Simulation summary

According to r2SCAN+rVV10, the (102) face of MgIn2Te4 (space group I-4, tetragonal) (atoms: as cut) has an ionisation energy I at the semilocal level of 5.24 eV and a semi-local DFT electron affinity (EA) of 3.55 eV.

According to r2SCAN meta-GGA, K2SO3 (space group P-3m1) has a magnetic moment of 0.00 μB/atom.

At the r2SCAN meta-GGA level, Sr4Al6O13 (space group I-43m, cubic) shows a volumetric mass density of 3.21 g cm⁻³, an energy above the lowest-energy combination of other phases of 40 meV atom⁻¹ and a crystal binding energy relative to isolated atoms of 6.12 eV/atom.

At the r2SCAN meta-GGA level, ZrAuIn (space group F-43m, cubic) shows a shear modulus μ of 56 GPa and an E-modulus of 145 GPa.

At the r2SCAN+rVV10 level, Ag3Hg2In3Te8 (space group P-4, tetragonal) shows a volumetric mass density of 6.43 g cm⁻³, an energy above the lowest-energy combination of other phases of 3 meV atom⁻¹ and a crystal binding energy relative to isolated atoms of 2.72 eV/atom.

At the r2SCAN meta-GGA level, MgAl2SiN4 (space group I-42m) shows an ε∞ (r2SCAN) of 4.22.

According to r2SCANh, LaAg5F8 (space group I-4m2, tetragonal) has a calculated VBM–CBM gap of 2.24 eV.

At the RPBE level, the (100) face of GdCu4In (space group F-43m, cubic) shows an E_ads(H) from RPBE of -0.51 eV, a CH3 adsorption energy (RPBE) of 0.49 eV and an E_ads(H) − E_ads(CH3) (RPBE) of -1.00 eV.

At the r2SCAN meta-GGA level, interstitial F in CoAl5 (space group I4/mcm) shows a F binding energy (one added atom) of 3.15 eV, a volume change on inserting one F atom of 11.1 Å3 and a ΔM_tot of the cell on adding one F atom of 0.00 Bohr magnetons.

According to r2SCAN meta-GGA, YBiGeO5 (space group Pbca, orthorhombic) has a ΔHf of -2.40 eV/atom.

At the band alignment (HSE06, as a correction to r2SCAN+rVV10) level, the (110) face of CuZn2InSe4 (space group I-42m, tetragonal) shows a barrier height min(Φe, Φh) from GaAs at the HSE06 level of -0.49 eV, an Ev(GaAs) − Ev (HSE06, lowest-energy facet) of 0.52 eV and a HSE06 conduction band offset relative to GaAs for the most stable surface of -0.49 eV.

According to r2SCAN meta-GGA, the (20-21) face of Ir2Si3 (space group P63/mmc, hexagonal) has a surface formation energy of 1.53 J/m2.